Calculated properties

Q: What does r2SCAN with spin–orbit coupling give for valence-band holes in TbAuSn (P6$_{3}$mc, hexagonal) (remark: The undoped crystal's own electrons and holes change the coefficient by 10 μV/K or more up to 10²⁰ per cm³ at 300 K, up to 10²⁰ at 600 K and up to 10²⁰ at 900 K, and the second set's often at heavier doping and lower temperature too. Those values, of which some even have their sign reversed, hang on the overlap, and on giving electrons and holes the same relaxation time. r2SCAN can close a real gap. In the DFT code and without spin-orbit coupling, HSE06 gives these bands no gap)?
A: The Seebeck coefficient S at T = 900 K and doping concentration 1e+18 cm⁻³ is -20 μV K⁻¹, the Seebeck coefficient S at T = 900 K and doping concentration 1e+19 cm⁻³ is -20 μV K⁻¹, the Seebeck coefficient S at T = 900 K and doping concentration 1e+20 cm⁻³ is -13 μV K⁻¹ and the Seebeck coefficient S at T = 900 K and doping concentration 1e+21 cm⁻³ is 22 μV K⁻¹.

Task: estimate the HSE06 with spin–orbit coupling result for valence-band holes in Ag$_{6}$SiO$_{4}$(SO$_{4}$) (I4$_{1}$/amd, tetragonal).
Answer: Seebeck coefficient S at T = 900 K and doping concentration 1e+18 cm⁻³ 332 μV K⁻¹, Seebeck coefficient S at T = 900 K and doping concentration 1e+19 cm⁻³ 451 μV K⁻¹, Seebeck coefficient S at T = 900 K and doping concentration 1e+20 cm⁻³ 261 μV K⁻¹ and Seebeck coefficient S at T = 900 K and doping concentration 1e+21 cm⁻³ 82 μV K⁻¹

Task: estimate the r2SCAN with spin–orbit coupling result for electron transport in Zr$_{2}$Ni$_{2}$AlSb (I$\bar{4}$2d, tetragonal) (remark: The undoped crystal's own electrons and holes change the coefficient by 10 μV/K or more up to 10¹⁸ per cm³ at 600 K and up to 10¹⁹ at 900 K, and the second set's often at heavier doping and lower temperature too. Those values hang on the gap, and on giving electrons and holes the same relaxation time. HSE06 gives these bands a gap of 0.71 eV).
Answer: Seebeck coefficient S at T = 900 K and doping concentration 1e+18 cm⁻³ -327 μV K⁻¹, Seebeck coefficient S at T = 900 K and doping concentration 1e+19 cm⁻³ -386 μV K⁻¹, Seebeck coefficient S at T = 900 K and doping concentration 1e+20 cm⁻³ -314 μV K⁻¹ and Seebeck coefficient S at T = 900 K and doping concentration 1e+21 cm⁻³ -136 μV K⁻¹

Q: What does HSE06 with spin–orbit coupling give for valence-band holes in Cd$_{2}$Si$_{2}$As$_{3}$P (C2, monoclinic)?
A: The Seebeck coefficient S at T = 900 K and doping concentration 1e+18 cm⁻³ is 655 μV K⁻¹, the Seebeck coefficient S at T = 900 K and doping concentration 1e+19 cm⁻³ is 460 μV K⁻¹, the Seebeck coefficient S at T = 900 K and doping concentration 1e+20 cm⁻³ is 280 μV K⁻¹ and the Seebeck coefficient S at T = 900 K and doping concentration 1e+21 cm⁻³ is 139 μV K⁻¹.

Q: What does r2SCAN with spin–orbit coupling give for valence-band holes in Zn$_{2}$InAsO$_{6}$ (C2/c, monoclinic)?
A: The Seebeck coefficient S at T = 900 K and doping concentration 1e+18 cm⁻³ is 896 μV K⁻¹, the Seebeck coefficient S at T = 900 K and doping concentration 1e+19 cm⁻³ is 698 μV K⁻¹, the Seebeck coefficient S at T = 900 K and doping concentration 1e+20 cm⁻³ is 499 μV K⁻¹ and the Seebeck coefficient S at T = 900 K and doping concentration 1e+21 cm⁻³ is 303 μV K⁻¹.

Task: estimate the r2SCAN with spin–orbit coupling result for holes in CsLaS2 (R-3m).
Answer: Seebeck coefficient S at T = 900 K and doping concentration 1e+18 cm⁻³ 849 μV K⁻¹, Seebeck coefficient S at T = 900 K and doping concentration 1e+19 cm⁻³ 651 μV K⁻¹, Seebeck coefficient S at T = 900 K and doping concentration 1e+20 cm⁻³ 453 μV K⁻¹ and Seebeck coefficient S at T = 900 K and doping concentration 1e+21 cm⁻³ 258 μV K⁻¹

Q: What does HSE06 with spin–orbit coupling give for valence-band holes in half-Heusler HfRhBi?
A: The Seebeck coefficient S at T = 900 K and doping concentration 1e+18 cm⁻³ is 383 μV K⁻¹, the Seebeck coefficient S at T = 900 K and doping concentration 1e+19 cm⁻³ is 447 μV K⁻¹, the Seebeck coefficient S at T = 900 K and doping concentration 1e+20 cm⁻³ is 259 μV K⁻¹ and the Seebeck coefficient S at T = 900 K and doping concentration 1e+21 cm⁻³ is 107 μV K⁻¹.

Task: estimate the r2SCAN with spin–orbit coupling result for electrons in K2CaV2O7 (P-1) (remark: The electrons are so heavy that they may hop rather than move in bands, which the calculation assumes).
Answer: Seebeck coefficient S at T = 900 K and doping concentration 1e+18 cm⁻³ -828 μV K⁻¹, Seebeck coefficient S at T = 900 K and doping concentration 1e+19 cm⁻³ -629 μV K⁻¹, Seebeck coefficient S at T = 900 K and doping concentration 1e+20 cm⁻³ -430 μV K⁻¹ and Seebeck coefficient S at T = 900 K and doping concentration 1e+21 cm⁻³ -231 μV K⁻¹

Task: estimate the HSE06 with spin–orbit coupling result for electron transport in MgSn$_{2}$F$_{6}$ (P2$_{1}$/c, monoclinic).
Answer: Seebeck coefficient S at T = 900 K and doping concentration 1e+18 cm⁻³ -715 μV K⁻¹, Seebeck coefficient S at T = 900 K and doping concentration 1e+19 cm⁻³ -517 μV K⁻¹, Seebeck coefficient S at T = 900 K and doping concentration 1e+20 cm⁻³ -321 μV K⁻¹ and Seebeck coefficient S at T = 900 K and doping concentration 1e+21 cm⁻³ -139 μV K⁻¹

Task: estimate the r2SCAN with spin–orbit coupling result for electron transport in half-Heusler MgCuSb (F$\bar{4}$3m, cubic) (remark: The undoped crystal's own electrons and holes change the coefficient by 10 μV/K or more up to 10²¹ per cm³ at 300 K, up to 10²¹ at 600 K and up to 10²¹ at 900 K, and the second set's often at heavier doping and lower temperature too. Those values hang on the overlap, and on giving electrons and holes the same relaxation time. r2SCAN can close a real gap. HSE06 gives these bands no gap).
Answer: Seebeck coefficient S at T = 900 K and doping concentration 1e+18 cm⁻³ 0 μV K⁻¹, Seebeck coefficient S at T = 900 K and doping concentration 1e+19 cm⁻³ 0 μV K⁻¹, Seebeck coefficient S at T = 900 K and doping concentration 1e+20 cm⁻³ -3 μV K⁻¹ and Seebeck coefficient S at T = 900 K and doping concentration 1e+21 cm⁻³ -30 μV K⁻¹

Task: estimate the r2SCAN with spin–orbit coupling result for electron transport in erbium oxyselenide (P$\bar{3}$m1, trigonal).
Answer: Seebeck coefficient S at T = 900 K and doping concentration 1e+18 cm⁻³ -656 μV K⁻¹, Seebeck coefficient S at T = 900 K and doping concentration 1e+19 cm⁻³ -458 μV K⁻¹, Seebeck coefficient S at T = 900 K and doping concentration 1e+20 cm⁻³ -266 μV K⁻¹ and Seebeck coefficient S at T = 900 K and doping concentration 1e+21 cm⁻³ -105 μV K⁻¹

Q: What does r2SCAN with spin–orbit coupling give for electron transport in matlockite-type strontium bromide fluoride?
A: The Seebeck coefficient S at T = 900 K and doping concentration 1e+18 cm⁻³ is -579 μV K⁻¹, the Seebeck coefficient S at T = 900 K and doping concentration 1e+19 cm⁻³ is -383 μV K⁻¹ and the Seebeck coefficient S at T = 900 K and doping concentration 1e+20 cm⁻³ is -199 μV K⁻¹.

Q: What does DFT-HSE06 give for electron transport in xenotime holmium(III) phosphate?
A: The Seebeck coefficient S at T = 900 K and doping concentration 1e+18 cm⁻³ is -802 μV K⁻¹, the Seebeck coefficient S at T = 900 K and doping concentration 1e+19 cm⁻³ is -603 μV K⁻¹, the Seebeck coefficient S at T = 900 K and doping concentration 1e+20 cm⁻³ is -406 μV K⁻¹ and the Seebeck coefficient S at T = 900 K and doping concentration 1e+21 cm⁻³ is -214 μV K⁻¹.

Q: What does HSE06 with spin–orbit coupling give for valence-band holes in Li$_{2}$BaMg$_{2}$Si$_{2}$ (R$\bar{3}$m, rhombohedral)?
A: The Seebeck coefficient S at T = 900 K and doping concentration 1e+18 cm⁻³ is -35 μV K⁻¹, the Seebeck coefficient S at T = 900 K and doping concentration 1e+19 cm⁻³ is -27 μV K⁻¹, the Seebeck coefficient S at T = 900 K and doping concentration 1e+20 cm⁻³ is 47 μV K⁻¹ and the Seebeck coefficient S at T = 900 K and doping concentration 1e+21 cm⁻³ is 79 μV K⁻¹.

Task: estimate the r2SCAN with spin–orbit coupling result for electrons in Ag3PS4 (Pmn21).
Answer: Seebeck coefficient S at T = 900 K and doping concentration 1e+18 cm⁻³ -467 μV K⁻¹, Seebeck coefficient S at T = 900 K and doping concentration 1e+19 cm⁻³ -273 μV K⁻¹ and Seebeck coefficient S at T = 900 K and doping concentration 1e+20 cm⁻³ -116 μV K⁻¹

Task: estimate the HSE06 with spin–orbit coupling result for valence-band holes in Ca$_{2}$BN$_{2}$F (Pnma, orthorhombic).
Answer: Seebeck coefficient S at T = 900 K and doping concentration 1e+18 cm⁻³ 662 μV K⁻¹, Seebeck coefficient S at T = 900 K and doping concentration 1e+19 cm⁻³ 464 μV K⁻¹, Seebeck coefficient S at T = 900 K and doping concentration 1e+20 cm⁻³ 269 μV K⁻¹ and Seebeck coefficient S at T = 900 K and doping concentration 1e+21 cm⁻³ 98 μV K⁻¹